First-principles data

Task: estimate the r2SCAN result for a neutral Li interstitial in SrBi2O6 in P63/mcm (36-atom cell, from the pure elements).
Answer: defect formation enthalpy ΔH_f -2.6 eV

Q: What does HSE06 give for the point defect Bᵢ⁰ in NaSr₄B₃N₆ in Im-3m, no. 229 (28-atom cell, from the pure elements) (remark: doubtful: it includes the strain energy of another functional's geometry)?
A: The defect formation enthalpy ΔH_f is 3.5 eV.

Task: estimate the r2SCAN result for the point defect Vac_Ni⁰ (site 2 of 3) in Ca₂MnNi₄As₃ in P-4m2, no. 115 (30-atom cell, from the pure elements) (remark: not the ground state).
Answer: defect formation enthalpy ΔH_f 0.6 eV

Q: What does SCAN+rVV10 give for a neutral Sr vacancy (site 2 of 2) in Sr2CaPbSe4 in P2/m (32-atom cell, from the pure elements) (remark: doubtful: it includes the strain energy of another functional's geometry)?
A: The defect formation enthalpy ΔH_f is 7.1 eV.

Q: What does PBEsol give for the point defect Alᵢ⁰ in ordered YGa₀.₇₅Al₀.₂₅ in Pmm2, no. 25 (32-atom cell, from the pure elements) (remark: doubtful: a label or description may not fit the structure that was computed)?
A: The defect formation enthalpy ΔH_f is 0.7 eV.

Q: What does r2SCAN give for the point defect Oᵢ⁰ in YCuAl₂ in C2/m, no. 12 (36-atom cell, from the pure elements)?
A: The defect formation enthalpy ΔH_f is -3.8 eV.

Q: What does MACE-MPA-0 (machine-learned potential) give for the point defect Si_Ge⁰ (site 1 of 2) in GeSi₅ in R3, no. 146 (48-atom cell, Si-rich)?
A: The defect formation enthalpy ΔH_f is 0.0 eV.

Task: estimate the r2SCAN result for the point defect I_In⁰ in K₂NaInI₄ in P2/m, no. 10 (32-atom cell, from the pure elements).
Answer: defect formation enthalpy ΔH_f 1.3 eV

Q: What does OFR2 give for neutral vanadium on the Ir site (next to 10 Ir and 2 V) in VIr₇ in Fm-3m, no. 225 (32-atom cell, Ir-rich) (remark: doubtful: it includes the strain energy of another functional's geometry)?
A: The defect formation enthalpy ΔH_f is 1.1 eV.

Q: What does HSE06 give for the point defect Asᵢ⁰ in ordered In₀.₆Al₀.₄P₀.₄As₀.₆ in Imm2, no. 44 (30-atom cell, from the pure elements) (remark: doubtful: it includes the strain energy of another functional's geometry)?
A: The defect formation enthalpy ΔH_f is 3.0 eV.

Task: estimate the r2SCAN+SOC result for the point defect Cᵢ⁰ in Sc₂AuAl₃ in R-3m, no. 166 (24-atom cell, from the pure elements) (remark: doubtful: it includes the strain energy of another functional's geometry).
Answer: defect formation enthalpy ΔH_f 1.3 eV

Q: What does HSE06 give for the point defect Vac_Ti⁰ (site 2 of 3) in ordered Zr₀.₂₅Ti₀.₇₅PtSi in Pm, no. 6 (24-atom cell, from the pure elements) (remark: doubtful: it includes the strain energy of another functional's geometry)?
A: The defect formation enthalpy ΔH_f is 3.5 eV.

Q: What does r2SCAN+D3(BJ)-ATM give for a neutral C vacancy (site 5 of 7) in Hf3Ta4C7 in P1 (42-atom cell, from the pure elements)?
A: The defect formation enthalpy ΔH_f is 1.6 eV.

Task: estimate the PBEsol result for the point defect Pt_Ag⁰ (site 2 of 7) in PtPdAg₁₄ in Amm2, no. 38 (32-atom cell, from the pure elements).
Answer: defect formation enthalpy ΔH_f -0.1 eV

Task: estimate the PET-OMAD-S+D3(BJ) (machine-learned potential) result for a neutral Cs vacancy (14-fold site) in Cs3Ag3P2 in R-3m (32-atom cell, from the pure elements).
Answer: defect formation enthalpy ΔH_f 1.8 eV

Task: estimate the LDA result for the point defect Cl_Br⁰ in Sr₃AsClBr₂ in P4/mmm, no. 123 (28-atom cell, from the pure elements) (remark: doubtful: it includes the strain energy of another functional's geometry).
Answer: defect formation enthalpy ΔH_f -0.2 eV

Q: What does HSE06 give for the point defect Vac_Ta⁰ in Zr₃TaC₂N₂ in R-3m, no. 166 (32-atom cell, from the pure elements) (remark: doubtful: it includes the strain energy of another functional's geometry)?
A: The defect formation enthalpy ΔH_f is 6.5 eV.

Q: What does PET-MAD-S 1.6 (machine-learned potential) give for a neutral F interstitial in Ag2HgSe2 in C2/m (35-atom cell, from the pure elements)?
A: The defect formation enthalpy ΔH_f is -2.1 eV.

Task: estimate the PBEsol result for a neutral Ti-on-Hf antisite in HfTiZn2 in P4/mmm (32-atom cell, from the pure elements).
Answer: defect formation enthalpy ΔH_f 0.1 eV

Task: estimate the r2SCAN+SOC result for the point defect Vac_Ga⁰ (site 1 of 3) in Y₄PtGa₃ in P1, no. 1 (32-atom cell, from the pure elements) (remark: doubtful: it includes the strain energy of another functional's geometry).
Answer: defect formation enthalpy ΔH_f 2.3 eV

Task: estimate the r2SCAN+D3(BJ) result for a neutral Te interstitial in Ga8TeSe5S2 in Pm (32-atom cell, from the pure elements).
Answer: defect formation enthalpy ΔH_f 2.1 eV

Q: What does PBEsol give for the point defect Vac_S⁰ in Hg₂SiS₄ in I-4, no. 82 (35-atom cell, from the pure elements)?
A: The defect formation enthalpy ΔH_f is 1.8 eV.

Task: estimate the HSE06 result for a neutral Zn vacancy (next to 4 Ga and 8 Pd) in MgPd4Zn2Ga in P4/mmm (32-atom cell, from the pure elements) (remark: doubtful: it includes the strain energy of another functional's geometry).
Answer: defect formation enthalpy ΔH_f 1.1 eV

Q: What does LDA give for the point defect In_Se⁰ (site 1 of 3) in ordered InSe₀.₇₅S₀.₂₅ in R3m, no. 160 (32-atom cell, from the pure elements) (remark: doubtful: it includes the strain energy of another functional's geometry)?
A: The defect formation enthalpy ΔH_f is 2.5 eV.